DFT results

[HSE12] (10-10)-oriented YScN2 surface (space group R-3m, rhombohedral), d_slab = 3.8 Å: electron affinity = 1.6 eV
[PET-OMAD-S (machine-learned potential)] Cs2PbBr4 (space group C2/m): cell volume per atom = 38 A^3/atom
[r2SCAN] ZrTiVN4 (space group Cmc21, orthorhombic): mean bond length at the V site for 6-fold coordination = 2.027 angstrom
[r2SCAN+D3(BJ)] AlNiTe2Br2 (space group P-1, triclinic) (remark: doubtful: it includes the strain energy of another functional's geometry): formation energy from the elements = -0.6 eV atom⁻¹
[r2SCANh] BaZrGeO5 (space group C2/c, monoclinic): calculated largest energy gap near the Fermi level = 5.123 eV, calculated gap between the highest occupied and lowest unoccupied levels = 5.123 eV
[optB88-vdW] NaH3O2 (space group Pbca, orthorhombic): electron effective mass = 0.49 m_e
[B3PW91] ScBiSb2S6 (space group Cm, monoclinic) (remark: doubtful: it includes the strain energy of another functional's geometry): excess enthalpy over a mechanical mixture of C2/m BiSbS3 and C2/m ScSbS3 = 10.46 meV per atom
[r2SCAN+SOC] Zr3Au3Cu2 (space group P-62m), Nb substituting for Zr, 1 in 9: electronic DOS in a window of about ±0.4 eV centered on the Fermi energy = 0.784 states/eV per atom
[PBEsol] (100)-oriented BaScSi surface (space group P4/nmm, tetragonal), d_slab = 11.9 Å: electron work function = 2.9 eV
[HSE06] (001)-oriented Ba4InO surface (space group I41/a, tetragonal), d_slab = 18.0 Å: electron work function = 2.0 eV
[r2SCAN] ScIn2Ga2N5 (space group R3m, rhombohedral), Cd incorporated on the Ga sublattice (site 1 of 2), sublattice concentration 1/6 (remark: doubtful: the moment doesn't fit the electron count, so bands are partly filled on this k-mesh): net spin magnetic moment per cell = 0.872 Bohr magnetons, maximum local spin moment = 0.398 Bohr magnetons
[r2SCAN] Ta2Mo4RuIr (space group Pmmm, orthorhombic): electronic DOS in a window of about ±0.4 eV centered on the Fermi energy = 0.968 states/eV per atom, modulus of rigidity (Hill average) = 114.8 GPa, aggregate Young's modulus Y (VRH) = 302.3 GPa, isotropic Poisson ratio (VRH) = 0.317, longitudinal sound speed in the polycrystalline material = 5.608 km/s, transverse sound velocity vt of the polycrystalline aggregate = 2.903 km/s
[HSE06] Hf3Ir2Au3 (space group P-62m, hexagonal), Cd incorporated on the Au sublattice, sublattice concentration 1/9 (remark: doubtful: it includes the strain energy of another functional's geometry): substitution energy E_sub = 0.4 eV
[PBEsol] β-BiTaO4, Cr incorporated on the Bi sublattice (site 1 of 2), sublattice concentration 1/4 (remark: doubtful: differences from other cells or methods may come from unequal k-meshes, smearings or other settings): maximum local spin moment = 2.495 Bohr magnetons
[r2SCAN] MgMnAu2 (space group P4/mmm, tetragonal), Zn incorporated on the Mn sublattice, sublattice concentration 1/8: electronic DOS in a window of about ±0.4 eV centered on the Fermi energy = 0.332 states/eV per atom, spin polarization near the Fermi level = -18.85 %, net spin magnetic moment per cell = 30.82 Bohr magnetons, maximum local spin moment = 4.311 Bohr magnetons
[HSE06] Sr4Zn (space group I4/mmm, tetragonal), neutral Zn interstitial, 25-atom cell, Zn-rich growth conditions (remark: doubtful: it includes the strain energy of another functional's geometry): energy of formation = 0.2 eV
[OFR2] MoAl5 (space group R-3c, rhombohedral), In incorporated on the Mo sublattice, sublattice concentration 1/8: electronic DOS in a window of about ±0.4 eV centered on the Fermi energy = 0.352 states/eV per atom
[LDA] AsSBr (space group P21/m, monoclinic): cell volume per atom = 24 A^3/atom
[HSE12s] Cs2TlAs (space group P21/m, monoclinic): calculated direct band gap = 0.418 eV
[vdW-DF2] IrNi2AgO6 (space group R3, rhombohedral) (remark: doubtful: it includes the strain energy of another functional's geometry): formation energy from the elements = -0.8 eV atom⁻¹
[HSE06] Li2MgGeTe4 (space group I-4), Br substituting for Te, 1 in 16: calculated largest energy gap near the Fermi level = 0.914 eV, calculated gap between the highest occupied and lowest unoccupied levels = 0.914 eV, net spin magnetic moment per cell = 1 Bohr magnetons, maximum local spin moment = 0.261 Bohr magnetons
[PBEsol] YbVO4 (space group I41/amd), Hf substituting for Yb, 1 in 6 (remark: 4f moments left out): electronic DOS in a window of about ±0.4 eV centered on the Fermi energy = 0.412 states/eV per atom, net spin magnetic moment per cell = 0.001 Bohr magnetons, maximum local spin moment = 0.001 Bohr magnetons
[PBEsol] AlIn2Ga5As7Sb (space group Pm, monoclinic): excess enthalpy over a mechanical mixture of Pm In3Ga5As7Sb and Pm Al3Ga5As7Sb = 6.723 meV per atom
[SevenNet-0 (machine-learned potential)] Cd4ZnSeTe4 (space group I-4m2, tetragonal), neutral Te-on-Cd antisite defect (next to 2 Se and 2 Te), 30-atom cell, chemical potentials of the pure elements: energy of formation = 1.5 eV
[PBEsol] Hf4NbC4 (space group I4/m, tetragonal), vanadium incorporated on the Nb sublattice, sublattice concentration 1/4: electronic DOS in a window of about ±0.4 eV centered on the Fermi energy = 0.400 states/eV per atom, spin polarization near the Fermi level = 5.34 %, net spin magnetic moment per cell = 1.174 Bohr magnetons, maximum local spin moment = 0.733 Bohr magnetons
[PBEsol] MgPd5 (space group R32, rhombohedral), Ag incorporated on the Pd sublattice (next to 2 Mg and 10 Pd), sublattice concentration 1/20: electronic DOS in a window of about ±0.4 eV centered on the Fermi energy = 1.169 states/eV per atom
[SevenNet-l3i5 (machine-learned potential)] (110)-oriented TiMnRh2 surface (space group P4/mmm, tetragonal), d_slab = 4.3 Å: surface formation energy = 1.4 J/m^2
[PBEsol] InSbTe4 (space group C2/m, monoclinic): Debye temperature ΘD from the average sound velocity = 128.0 K
[MS1] Pd3Sb2S2 (space group I213), neutral Sb vacancy, 28-atom cell, from the pure elements: energy of formation = 0.8 eV
[SevenNet-0 (machine-learned potential)] WIr2In (space group P4/mmm, tetragonal): stiffness matrix element C11 = 269.3 GPa, stiffness matrix element C12 = 196.5 GPa, stiffness matrix element C13 = 134.3 GPa, stiffness matrix element C33 = 190.9 GPa, stiffness matrix element C44 = -18.26 GPa
[r2SCAN+rVV10] inverse spinel Co2TiO4 (space group Imma, orthorhombic), neutral O-site vacancy (next to 3 Co and 1 Ti), 28-atom simulation cell (remark: not the ground state): net spin magnetic moment per cell = 22 Bohr magnetons, maximum local spin moment = 2.619 Bohr magnetons
[r2SCAN] (100)-oriented HgZn4STe4 surface (space group Imm2, orthorhombic), d_slab = 8.5 Å: electron affinity = 3.6 eV